Calculated properties

* gaseous FeBr2(CO)4, name: dibromotetracarbonyliron: binary-encounter-Bethe (BEB) theory on G0W0 levels//ωB97X-D3(BJ) (remark: not checked against measurements) total electron-impact ionization cross section at 10 eV 0.177 Å², total electron-impact ionization cross section at 12 eV 1.63 Å², total electron-impact ionization cross section at 15 eV 4.12 Å², total electron-impact ionization cross section at 20 eV 8.16 Å², total electron-impact ionization cross section at 30 eV 15.2 Å², total electron-impact ionization cross section at 50 eV 21.3 Å²
* gaseous Ti(MeCp)H3, name: trihydrido(methylcyclopentadienyl)titanium: binary-encounter-Bethe (BEB) theory on G0W0 levels//ωB97X-D3(BJ) (remark: not checked against measurements) total electron-impact ionization cross section at 10 eV 0.124 Å², total electron-impact ionization cross section at 12 eV 1.36 Å², total electron-impact ionization cross section at 15 eV 3.63 Å², total electron-impact ionization cross section at 20 eV 8.06 Å², total electron-impact ionization cross section at 30 eV 14.2 Å², total electron-impact ionization cross section at 50 eV 18.9 Å²
* gaseous WCl4(OH), name: tetrachloro(hydroxo)tungsten: binary-encounter-Bethe (BEB) theory on G0W0 levels//ωB97X-D3(BJ) (remark: not checked against measurements) total electron-impact ionization cross section at 10 eV 0.0988 Å², total electron-impact ionization cross section at 12 eV 0.453 Å², total electron-impact ionization cross section at 15 eV 2.86 Å², total electron-impact ionization cross section at 20 eV 7.85 Å², total electron-impact ionization cross section at 30 eV 14.4 Å², total electron-impact ionization cross section at 50 eV 19.4 Å²
* gaseous RuH2(PF3)2, name: dihydridobis(trifluorophosphine)ruthenium: binary-encounter-Bethe (BEB) theory on G0W0 levels//ωB97X-D3(BJ) (remark: not checked against measurements) total electron-impact ionization cross section at 10 eV 0.211 Å², total electron-impact ionization cross section at 12 eV 0.847 Å², total electron-impact ionization cross section at 15 eV 2.34 Å², total electron-impact ionization cross section at 20 eV 5.40 Å², total electron-impact ionization cross section at 30 eV 11.1 Å², total electron-impact ionization cross section at 50 eV 16.5 Å²
* gaseous SbEt, name: ethylantimony: binary-encounter-Bethe (BEB) theory on G0W0 levels//ωB97X-D3(BJ) (remark: not checked against measurements) total electron-impact ionization cross section at 10 eV 0.709 Å², total electron-impact ionization cross section at 12 eV 1.73 Å², total electron-impact ionization cross section at 15 eV 3.28 Å², total electron-impact ionization cross section at 20 eV 5.99 Å², total electron-impact ionization cross section at 30 eV 9.34 Å², total electron-impact ionization cross section at 50 eV 11.4 Å²
* gaseous MoF2(OH), name: difluoro(hydroxo)molybdenum: binary-encounter-Bethe (BEB) theory on G0W0 levels//ωB97X-D3(BJ) (remark: not checked against measurements) total electron-impact ionization cross section at 10 eV 0.0791 Å², total electron-impact ionization cross section at 12 eV 0.387 Å², total electron-impact ionization cross section at 15 eV 0.998 Å², total electron-impact ionization cross section at 20 eV 2.80 Å², total electron-impact ionization cross section at 30 eV 5.52 Å², total electron-impact ionization cross section at 50 eV 8.11 Å²
* gaseous AsH2(SH), name: (sulfanyl)arsine: binary-encounter-Bethe (BEB) theory on Hartree-Fock orbitals with an ωB97M-V threshold (remark: not checked against measurements) total electron-impact ionization cross section at 10 eV 0.0614 Å², total electron-impact ionization cross section at 12 eV 0.795 Å²
* gaseous RuO(OH)2, name: dihydroxooxoruthenium: binary-encounter-Bethe (BEB) theory on G0W0 levels//ωB97X-D3(BJ) (remark: not checked against measurements; a ground state's spin is unsure) total electron-impact ionization cross section at 10 eV 0.0222 Å², total electron-impact ionization cross section at 12 eV 0.325 Å², total electron-impact ionization cross section at 15 eV 1.41 Å², total electron-impact ionization cross section at 20 eV 3.68 Å², total electron-impact ionization cross section at 30 eV 6.91 Å², total electron-impact ionization cross section at 50 eV 9.92 Å²
* gaseous Sn(OMe)2, name: dimethoxotin: binary-encounter-Bethe (BEB) theory on G0W0 levels//ωB97X-D3(BJ) (remark: not checked against measurements) total electron-impact ionization cross section at 10 eV 0.0597 Å², total electron-impact ionization cross section at 12 eV 0.799 Å², total electron-impact ionization cross section at 15 eV 2.25 Å², total electron-impact ionization cross section at 20 eV 5.32 Å², total electron-impact ionization cross section at 30 eV 9.63 Å², total electron-impact ionization cross section at 50 eV 13.2 Å²
* gaseous Ti(OMe)4(NHMe2), name: (dimethylamine)tetramethoxotitanium: binary-encounter-Bethe (BEB) theory on G0W0 levels//ωB97X-D3(BJ) (remark: not checked against measurements) total electron-impact ionization cross section at 10 eV 0.119 Å², total electron-impact ionization cross section at 12 eV 1.49 Å², total electron-impact ionization cross section at 15 eV 4.26 Å², total electron-impact ionization cross section at 20 eV 11.3 Å², total electron-impact ionization cross section at 30 eV 21.7 Å², total electron-impact ionization cross section at 50 eV 30.7 Å²
* gaseous CFBr2, name: dibromofluoromethyl radical: binary-encounter-Bethe (BEB) theory on G0W0 levels//ωB97X-D3(BJ) (remark: not checked against measurements) total electron-impact ionization cross section at 10 eV 0.0649 Å², total electron-impact ionization cross section at 12 eV 0.386 Å², total electron-impact ionization cross section at 15 eV 1.86 Å², total electron-impact ionization cross section at 20 eV 4.26 Å², total electron-impact ionization cross section at 30 eV 7.61 Å², total electron-impact ionization cross section at 50 eV 10.3 Å²
* gaseous LaBr2(NH2), name: amidodibromolanthanum: binary-encounter-Bethe (BEB) theory on G0W0 levels//ωB97X-D3(BJ) (remark: not checked against measurements) total electron-impact ionization cross section at 10 eV 0.0271 Å², total electron-impact ionization cross section at 12 eV 1.72 Å², total electron-impact ionization cross section at 15 eV 4.97 Å², total electron-impact ionization cross section at 20 eV 9.16 Å², total electron-impact ionization cross section at 30 eV 14.0 Å², total electron-impact ionization cross section at 50 eV 17.4 Å²
* gaseous AuMe(NH3), name: ammine(methyl)gold: binary-encounter-Bethe (BEB) theory on G0W0 levels//ωB97X-D3(BJ) (remark: not checked against measurements) total electron-impact ionization cross section at 10 eV 0.436 Å², total electron-impact ionization cross section at 12 eV 1.71 Å², total electron-impact ionization cross section at 15 eV 3.81 Å², total electron-impact ionization cross section at 20 eV 6.99 Å², total electron-impact ionization cross section at 30 eV 11.2 Å², total electron-impact ionization cross section at 50 eV 14.4 Å²
* gaseous ZnMe(hmds), name: (bis(trimethylsilyl)amido)(methyl)zinc: binary-encounter-Bethe (BEB) theory on G0W0 levels//ωB97X-D3(BJ) (remark: not checked against measurements) total electron-impact ionization cross section at 10 eV 0.206 Å², total electron-impact ionization cross section at 12 eV 1.32 Å², total electron-impact ionization cross section at 15 eV 4.86 Å², total electron-impact ionization cross section at 20 eV 12.8 Å², total electron-impact ionization cross section at 30 eV 23.9 Å², total electron-impact ionization cross section at 50 eV 32.5 Å²
* gaseous CBrI3, name: bromotriiodomethane: binary-encounter-Bethe (BEB) theory on G0W0 levels//ωB97X-D3(BJ) (remark: not checked against measurements) total electron-impact ionization cross section at 10 eV 0.330 Å², total electron-impact ionization cross section at 12 eV 2.72 Å², total electron-impact ionization cross section at 15 eV 6.89 Å², total electron-impact ionization cross section at 20 eV 12.6 Å², total electron-impact ionization cross section at 30 eV 19.1 Å², total electron-impact ionization cross section at 50 eV 22.8 Å²
* gaseous CHFI, name: fluoroiodomethyl radical: binary-encounter-Bethe (BEB) theory on G0W0 levels//ωB97X-D3(BJ) (remark: not checked against measurements) total electron-impact ionization cross section at 10 eV 0.0945 Å², total electron-impact ionization cross section at 12 eV 0.676 Å², total electron-impact ionization cross section at 15 eV 1.88 Å², total electron-impact ionization cross section at 20 eV 3.66 Å², total electron-impact ionization cross section at 30 eV 6.18 Å², total electron-impact ionization cross section at 50 eV 8.08 Å²